At the DFT (r2SCAN) level, glassy Ni0.66Si0.27P0.07 (remark: a learned potential made the glass; some cells are partly ordered) shows a harmonic heat capacity (100 K) of 0.243 J/(g K), a harmonic heat capacity (150 K) of 0.343 J/(g K), a harmonic heat capacity (200 K) of 0.401 J/(g K), a harmonic heat capacity (250 K) of 0.435 J/(g K), a harmonic heat capacity (300 K) of 0.456 J/(g K) and a harmonic heat capacity (400 K) of 0.480 J/(g K).

According to r2SCAN+rVV10, Hf0.46Al0.29Ta0.25O1.98 glass (remark: a learned potential made the glass) has a harmonic heat capacity (500 K) of 0.389 J/(g K) and a harmonic heat capacity (600 K) of 0.404 J/(g K).

At the r2SCAN+rVV10 level, Se0.7Ge0.25S0.05 glass (remark: a learned potential made the glass; this method failed its lab check; its conductivities tend to be low) shows a Allen-Feldman thermal conductivity (100 K) of 0.117 W/(m K), a Allen-Feldman thermal conductivity (150 K) of 0.125 W/(m K), a Allen-Feldman thermal conductivity (200 K) of 0.128 W/(m K), a Allen-Feldman thermal conductivity (250 K) of 0.130 W/(m K), a Allen-Feldman thermal conductivity (400 K) of 0.133 W/(m K) and a Allen-Feldman thermal conductivity (500 K) of 0.133 W/(m K).

According to r2SCAN+rVV10, zinc indium gallium oxide glass (In/(Zn+In+Ga) = 0.2, Ga/(Zn+In+Ga) = 0.13) (remark: a learned potential made the glass) has a Cahill-Pohl minimum thermal conductivity at 300 K of 0.92 W/(m K), a Cahill-Pohl minimum thermal conductivity at high temperature of 1.0 W/(m K), a longitudinal speed of sound of 4.99 km/s and a transverse speed of sound of 2.46 km/s.

At the r2SCAN+rVV10 level, amorphous Ge32S38Te18Se12 (remark: a learned potential made the glass) shows a harmonic heat capacity (100 K) of 0.221 J/(g K), a harmonic heat capacity (150 K) of 0.275 J/(g K), a harmonic heat capacity (200 K) of 0.306 J/(g K), a harmonic heat capacity (250 K) of 0.325 J/(g K), a harmonic heat capacity (300 K) of 0.337 J/(g K) and a harmonic heat capacity (400 K) of 0.349 J/(g K).

According to DFT (r2SCAN), amorphous Ge17Sb8Se75 (remark: a learned potential made the glass) has a static dielectric constant of 10.366.

At the DFT (r2SCAN) level, Mg on Si's site in amorphous SiO2 (mean over sites) (remark: the same calculation in HSE06 failed its lab check; a learned potential made the glass) shows a transition level above valence band (0/-1) of 1.88 eV and a transition level above valence band (-1/-2) of 3.04 eV.

According to r2SCAN+rVV10, amorphous Sb31Ge7S50Se12 (remark: a learned potential made the glass) has a harmonic heat capacity (500 K) of 0.354 J/(g K) and a harmonic heat capacity (600 K) of 0.358 J/(g K).

According to r2SCAN+rVV10, amorphous Si68Zn32 oxide (remark: a learned potential made the glass; this method failed its lab check; its conductivities tend to be low) has a Allen-Feldman thermal conductivity (100 K) of 0.382 W/(m K), a Allen-Feldman thermal conductivity (150 K) of 0.509 W/(m K), a Allen-Feldman thermal conductivity (200 K) of 0.597 W/(m K), a Allen-Feldman thermal conductivity (250 K) of 0.660 W/(m K), a Allen-Feldman thermal conductivity (400 K) of 0.775 W/(m K) and a Allen-Feldman thermal conductivity (500 K) of 0.817 W/(m K).

According to r2SCAN+rVV10, germanium-silicon-selenium glass (50 at.% Ge, 20 at.% Si and 30 at.% Se) (remark: a learned potential made the glass; this method failed its lab check; its conductivities tend to be low) has a Allen-Feldman thermal conductivity (600 K) of 0.267 W/(m K).

At the r2SCAN+rVV10 level, amorphous C60H40 at 2.467 g/cm³ (remark: a learned potential made the glass; the glass is under strong stress) shows a harmonic heat capacity (100 K) of 0.101 J/(g K), a harmonic heat capacity (150 K) of 0.241 J/(g K), a harmonic heat capacity (200 K) of 0.410 J/(g K), a harmonic heat capacity (250 K) of 0.597 J/(g K), a harmonic heat capacity (300 K) of 0.796 J/(g K) and a harmonic heat capacity (400 K) of 1.19 J/(g K).

At the r2SCAN+rVV10 level, silicon-boron-carbon-nitrogen glass (48 at.% Si, 17 at.% B, 24 at.% C and 11 at.% N, 2.307 g/cc) (remark: a learned potential made the glass; this method failed its lab check; its conductivities tend to be low) shows a Allen-Feldman thermal conductivity at 300 K of 0.855 W/(m K) and a thermal diffusivity at 300 K of 0.471 mm²/s.

According to DFT (r2SCAN), glassy Co0.82Zr0.18 (remark: a learned potential made the glass) has a harmonic heat capacity (100 K) of 0.230 J/(g K), a harmonic heat capacity (150 K) of 0.299 J/(g K), a harmonic heat capacity (200 K) of 0.332 J/(g K), a harmonic heat capacity (250 K) of 0.350 J/(g K), a harmonic heat capacity (300 K) of 0.360 J/(g K) and a harmonic heat capacity (400 K) of 0.371 J/(g K).

According to r2SCAN+rVV10, Te0.39Se0.37Sb0.24 glass (remark: a learned potential made the glass) has a harmonic heat capacity (100 K) of 0.187 J/(g K), a harmonic heat capacity (150 K) of 0.208 J/(g K), a harmonic heat capacity (200 K) of 0.217 J/(g K), a harmonic heat capacity (250 K) of 0.222 J/(g K), a harmonic heat capacity (300 K) of 0.224 J/(g K) and a harmonic heat capacity (400 K) of 0.227 J/(g K).

At the r2SCAN+rVV10 level, amorphous Ge50Sb10Sn5Te35 (remark: a learned potential made the glass) shows a harmonic heat capacity (500 K) of 0.248 J/(g K) and a harmonic heat capacity (600 K) of 0.249 J/(g K).

According to r2SCAN+rVV10, Zr0.5Al0.28Hf0.16Nb0.06O1.89 glass (remark: a learned potential made the glass; this method failed its lab check; its conductivities tend to be low) has a Allen-Feldman thermal conductivity at 300 K of 1.03 W/(m K) and a thermal diffusivity at 300 K of 0.404 mm²/s.